Calculations on YZr4N5 (space group No. 87) with r²SCAN yield a bulk elastic modulus of 243 GPa.
With GGA-PBEsol, we obtain for Ruddlesden-Popper Ba2ZrO4 (space group No. 139) a bulk elastic modulus of 118 GPa.